Calculated properties

DFT-r2SCAN predicts that the (010) surface of InMoO4 [Cmmm] has a surface energy of 0.59 J/m². DFT-r2SCAN gives the (111) surface of Ti2NbGe2 [P4/mbm] a surface energy of 2.01 J/m². DFT-r2SCAN gives the (110) surface of LuMg4Al3Cr4S16 [P2/m] a surface energy of 0.68 J/m². r2SCAN+rVV10 predicts that the (10-1) surface of Ag2CdSnSe4 [Pm] has a surface energy of 0.38 J/m². DFT-r2SCAN predicts that the (010) surface of Y7Ru2Te2 [Imm2] has a surface energy of 0.77 J/m². r2SCAN+rVV10 gives columbite-type cadmium metatantalate (311) a surface energy of 1.29 J/m². DFT-r2SCAN gives the (130) surface of Ti2CuN [Cmcm] a surface energy of 2.03 J/m². DFT-r2SCAN predicts that MnPt3B (100) [Pm-3m, no. 221] has a surface energy of 0.68 J/m². DFT-r2SCAN gives Zr9C4O2 (001) [C2/m, no. 12] a surface energy of 2.02 J/m². DFT-r2SCAN predicts that Mg3ZnO4 (10-1) [Cm, no. 8] has a surface energy of 1.41 J/m². DFT-r2SCAN predicts that IrZn4 (211) [I4/m, no. 87] has a surface energy of 1.27 J/m². DFT-r2SCAN gives ZrFe6Ge6 (10-10) [P6/mmm, no. 191] a surface energy of 1.49 J/m². DFT-r2SCAN predicts that Zr2SiN (20-21) [P63/mmc, no. 194] has a surface energy of 1.63 J/m². DFT-r2SCAN gives K5CuSb2 (10-17) [R-3m, no. 166] (remark: perhaps lowered by a distortion) a surface energy of 0.37 J/m². DFT-r2SCAN predicts that Mg11Cd4ZnTe16 (312) [I-42m, no. 121] has a surface energy of 0.50 J/m². DFT-r2SCAN predicts that Hf8C2N3 (201) [C2/m, no. 12] has a surface energy of 2.37 J/m². DFT-r2SCAN predicts that Ta2NbAlB8 (0001) [P6/mmm, no. 191] has a surface energy of 1.14 J/m². DFT-r2SCAN gives MnFe4Ga (021) [P-1, no. 2] a surface energy of 2.04 J/m². r2SCAN+rVV10 predicts that Ba3Lu4O9 (10-17) [R32, no. 155] has a surface energy of 1.28 J/m². DFT-r2SCAN gives AgCu2SbTe4 (112) [I-42m, no. 121] a surface energy of 0.28 J/m². DFT-r2SCAN predicts that Ca5Ge2N6 (112) [C2/c, no. 15] has a surface energy of 1.12 J/m². DFT-r2SCAN predicts that Ba4CaMgSi8B4O28 (001) [Cm, no. 8] has a surface energy of 1.21 J/m². DFT-r2SCAN gives the (001) surface of Y2Sc3Rh2 [C2/m] a surface energy of 1.18 J/m². r2SCAN+U predicts that the (0001) surface of BaSrFe4O8 [P-31m] has a surface energy of 0.93 J/m².